Computed values

Crystal  System  Functional  Remark  Result
zinc blende BeO with Zn on 4.17% of the cation sites  stress-free, one quasi-random Be46Zn2O48 cell  LDA  not checked against measurements  a-axis length 3.792 Å
planar-constrained hexagonal h-AlN with 8.33% of the cations replaced by Ca and 8.33% by Hf  clamped to the wurtzite phase's (0001) plane at -2% biaxial strain, one quasi-random Al40Ca4Hf4N48 cell  GGA-PBEsol  not checked against measurements  a-axis length 3.146 Å; c-axis lattice constant 4.657 Å
GaN (wurtzite), Zn content 25% and Ge content 25% of cation sites  stress-free, one quasi-random Ga24Zn12Ge12N48 cell  LDA  not checked against measurements  a-axis length 3.156 Å; c-axis lattice constant 5.150 Å
polar orthorhombic (Pca21) HfO2 with K on 6.25% of the cation sites and compensating vacancies on 4.69% of the O sites  stress-free, one quasi-random Hf30K2O61 cell  GGA-PBEsol  not checked against measurements; the polar phase is strongly distorted  a-axis length 5.209 Å; unit-cell edge b 5.035 Å; c-axis lattice constant 5.099 Å